Calculated properties

DFT (LDA) run on C₆H₉AlF₃NO (space group P2₁/c) (remark: doubtful: it includes the strain energy of another functional's geometry) finished: formation energy = -0.90 eV/atom
DFT-PBEsol run on Ba₃InO (space group Pm3̄m) finished: formation energy = -1.30 eV/atom
PET-OMat-S (machine-learned potential) run on Tl₂VCl₅Br (space group I4mm) finished: formation energy = -1.25 eV/atom
DFT-r2SCAN run on Cr₂Ir₂CoNi (space group Pm) (remark: doubtful: a missing or small moment may come from starting with too little spin, or none) finished: formation energy = 0.03 eV/atom
DFT-PBEsol run on CaTlInPbBr6 (space group R3) finished: formation energy = -1.27 eV/atom
AM05 run on Ca₂SiSe₄ (space group Cmmm) (remark: doubtful: it includes the strain energy of another functional's geometry) finished: formation energy = -1.20 eV/atom
DFT-HSE06 run on GaAlBP3 (space group Cm) finished: formation energy = -0.42 eV/atom
HSE06+D3(BJ) run on AgSb₂Cl₁₂ (space group P1̄) finished: formation energy = -0.69 eV/atom
optB88-vdW run on MgSc₃O (space group Pm3̄m) (remark: doubtful: it includes the strain energy of another functional's geometry) finished: formation energy = -1.40 eV/atom
rev-vdW-DF2 run on BaSrIr₂O₆ (space group P3m1) (remark: doubtful: it includes the strain energy of another functional's geometry) finished: formation energy = -1.77 eV/atom
DFT-r2SCAN run on Nb₅IrGa₂ (space group I4/mmm) finished: formation energy = -0.24 eV/atom
rVV10 run on C₄H₁₂CuN₂O₆ (space group C2/c) finished: formation energy = -0.68 eV/atom